Compound & Space group & Case & Functional & Density of electronic states g(E) within roughly 0.4 eV on either side of the Fermi level [states/eV per atom] \\
\hline
Pt2NiCuAl6 & P3m1, no. 156 & germanium dopant on an aluminum site (next to 3 Cu and 3 Pt), sublattice concentration 1/24 & DFT-PBEsol & 0.214 \\